First-principles data

amorphous InGaZnO4 (cooled at 3 K/ps), O atom (bonded to 1 Ga and 2 Zn; 2.74 Å from the defect) at an O vacancy holding one H (charge +1; as H on metal; the missing O was bonded to 2 Ga and 1 Zn; nearest metals Ga at 1.8 Å, Ga at 2.0 Å, Zn at 2.7 Å, Zn at 2.9 Å and Zn at 3.2 Å); DFT (r2SCAN) (remark: such values missed their lab check; a learned potential made the glass); quadrupole coupling C_Q of ¹⁷O: 5.38 MHz; field-gradient asymmetry η: 0.51
low-cristobalite SiO$_2$(101) (single-silanol coverage: 4.9 nm⁻²), band of the C-H stretch of CH bonded to two C and Hf (5 modes per cell) at the reacting site after the step O-H* + HfCp(NMe2)3 → O-Hf(C5H5)(NMe2)2* + HNMe2, 1.6 nm² per periodic cell; DFT (PBEsol) (remark: the product may have lower forms); mean length of the stretching bonds: 1.092 Å